{"formula": "bare, unpassivated amorphous Al2O3", "case": "surface Al atom (bonded to 3 O, and to F of the adsorbate; 0.2 Å below the adsorbate-free surface's top heavy atom) beside reacted WF6 (split into F5W (on Al and O) and F (on Al)), θ = 0.90 nm⁻²", "xc": "r2SCAN ΔSCF on r2SCAN+rVV10 geometries", "remark": "its lab check passed, but had no case like this; one small patch, and a learned potential made the glass; its calibration, in a metal, may not carry over; other products may be lower", "E_B(Al 2p3/2) (adsorbate-free surface E_vac = 0, calibrated to one experimental line) [eV]": 80.50}
{"formula": "amorphous Ta2O5 with 4.7 OH per nm²", "case": "Al atom (in C2H5Al; bonded to C, and to 3 O of the surface) of the adsorbed product of the step O-H* + O-AlEt2* → (O)2AlEt* + C2H6 (earlier: AlEt3 monomer binds at O-H and loses Et as C2H6), coverage 0.79 per nm²", "xc": "r2SCAN ΔSCF on r2SCAN+rVV10 geometries", "remark": "its lab check passed, but had no case like this; one small patch, and a learned potential made the glass; the surface is metastable, as it has a lower form; its calibration, in a metal, may not carry over; the product may have lower forms", "E_B(Al 2p3/2) (adsorbate-free surface E_vac = 0, calibrated to one experimental line) [eV]": 78.40}
{"formula": "adsorbate-free Al(111)", "case": "surface Al atom (bonded to 9 Al, and to C of the adsorbate; 0.1 Å above the adsorbate-free surface's top heavy atom) beside the adsorbed product of the step W(CO)6 → W(CO)5* + CO*, θ = 0.91 nm⁻²", "xc": "PBEsol ΔSCF on r2SCAN+rVV10 geometries", "remark": "its lab check passed, but had no case like this; the product may have lower forms", "Al 2p3/2 binding energy (referenced to the Fermi level, calibrated to one measured line) [eV]": 72.91, "ΔE_B(Al 2p3/2) relative to the substrate line [eV]": 0.27}
{"formula": "AlN(0001), with three F for every four top Al atoms", "case": "surface Al atom (bonded to 3 N, and to O of the adsorbate; 1.7 Å below the adsorbate-free surface's top heavy atom) beside intact adsorbed MeOH, coverage 1.00 per nm²", "xc": "HSE06 ΔSCF on r2SCAN+rVV10 geometries", "remark": "its lab check passed, but had no case like this; the slab has an unscreened polarization field; the slab's own field lowers the top's lines by roughly 0.55 eV against the substrate's; its calibration, in a metal, may not carry over; a bond of the surface opens", "E_B(Al 2p3/2) (adsorbate-free surface E_vac = 0, calibrated to one experimental line) [eV]": 80.41}
{"formula": "α-cristobalite SiO2(101) surface with 4.9 single silanol groups per nm²", "case": "Al atom (in C2H6Al; bonded to H and C, and to 2 O of the surface) of the adsorbed product of the step O-AlEt2* → O-AlHEt* + CH2=CH2 (earlier: AlEt3 monomer binds at O-H and loses Et as C2H6), θ = 0.61 nm⁻²", "xc": "r2SCAN ΔSCF on r2SCAN+rVV10 geometries", "remark": "its lab check passed, but had no case like this; its calibration, in a metal, may not carry over; the product may have lower forms", "E_B(Al 2p3/2) (adsorbate-free surface E_vac = 0, calibrated to one experimental line) [eV]": 79.20}
{"formula": "Si0.5Ge0.5(100) passivated with OH on the Si end and H on the Ge end of every dimer, switching sides from one dimer to the next in the row", "case": "Al atom (bonded to 3 Cl, and to O of the surface) of intact adsorbed AlCl3, θ = 0.82 nm⁻²", "xc": "r2SCAN ΔSCF on r2SCAN+rVV10 geometries", "remark": "its lab check passed, but had no case like this; one random arrangement of the alloy; its calibration, in a metal, may not carry over", "E_B(Al 2p3/2) (adsorbate-free surface E_vac = 0, calibrated to one experimental line) [eV]": 79.94}
{"formula": "bare Ta(110)", "case": "Al atom (in C2H5Al; bonded to 2 C, and to 3 Ta of the surface) of reacted AlMe2Cl (split into C2H5Al (on Ta), H (on Ta) and Cl (on Ta)), coverage 0.81 per nm²", "xc": "RPBE ΔSCF on r2SCAN+rVV10 geometries", "remark": "its lab check passed, but had no case like this; its calibration, in a metal, may not carry over; other products may be lower", "Al 2p3/2 binding energy (referenced to the Fermi level, calibrated to one measured line) [eV]": 72.51}
{"formula": "clean NiAl(110) surface", "case": "surface Al atom (bonded to 6 Ni and 4 Al, and to Cl and W of the adsorbate; 0.1 Å above the adsorbate-free surface's top heavy atom) beside intact adsorbed WCl6, θ = 1.08 nm⁻²", "xc": "r2SCAN ΔSCF on r2SCAN+rVV10 geometries", "remark": "its lab check passed, but had no case like this; partly dissociated, with a bond stretched by over 18%; may be in another magnetic state; its calibration, in a metal, may not carry over; at best metastable, as a reacted form is lower", "Al 2p3/2 binding energy (referenced to the Fermi level, calibrated to one measured line) [eV]": 72.81}